Calculated properties

tetragonal MnAu$_{9}$Cu$_{2}$ in P4/mmm, at 5 gigapascals | r2SCAN | density of electronic states g(E) within roughly 0.4 eV on either side of the Fermi level 0.316 states/eV per atom | spin polarization around the Fermi energy -18.61 % | largest atomic spin magnetic moment 4.281 Bohr magnetons
rhombohedral Sr$_{2}$CaLaNi$_{8}$ in R3m, at 12 gigapascals | r2SCAN | density of electronic states g(E) within roughly 0.4 eV on either side of the Fermi level 0.633 states/eV per atom
In5Ga3As8 in C2/m, on the lattice of In5Ga3Sb8 | r2SCAN+rVV10 | density of electronic states g(E) within roughly 0.4 eV on either side of the Fermi level 0.414 states/eV per atom
hexagonal Pd$_{3}$InSn$_{2}$ in P6/mmm, P6/mmm ordering, 60% unlike pairs | BLYP | density of electronic states g(E) within roughly 0.4 eV on either side of the Fermi level 0.367 states/eV per atom
hexagonal HfPt$_{6}$Ge$_{6}$ in P6/mmm | PBEsol | density of electronic states g(E) within roughly 0.4 eV on either side of the Fermi level 0.573 states/eV per atom
trigonal CuIn$_{3}$ in P3m1 | r2SCAN | density of electronic states g(E) within roughly 0.4 eV on either side of the Fermi level 0.399 states/eV per atom
CdPtSi in Pnma | TM | density of electronic states g(E) within roughly 0.4 eV on either side of the Fermi level 0.307 states/eV per atom
trigonal VTi$_{2}$Si$_{3}$C$_{6}$ in P3m1 | PBEsol | density of electronic states g(E) within roughly 0.4 eV on either side of the Fermi level 0.304 states/eV per atom